Simulation summary

A Pb_{Hf} center in baddeleyite-type hafnium(IV) oxide (μ_tot(q = 0) = 0 μB, μ_tot(q = -1) = 1 μB) was studied in DD-r2SCAN (remark: one charge is never the lowest (negative U); the host also self-traps holes; such values missed their lab check), where its emission width at 0 K (hole capture at charge -1) equals 0.60 eV.

As on Si's site next to interstitial C in diamond cubic Si (space group Fd-3m) (net spin 1 μB at charge 0 and 0 μB at charge -1) was studied in r2SCAN (remark: it has rearranged away from the named sites; such values missed their lab check), where its emission width at 0 K (hole capture at charge -1) equals 0.12 eV.

A S_{C} center in 4H-carborundum (space group P63mc) (at the h site of C, total magnetic moment 1 μ_B for q = +1 and 0 μ_B for q = 0) was studied in HISS (remark: such values missed their lab check), where its emission width at 0 K (hole capture at charge 0) equals 0.53 eV.